Se7Ta2TeTi2 [Pm], biaxial ε∥ = -1%, (001) plane | rev-vdW-DF2 | volume 22.1 Å³/atom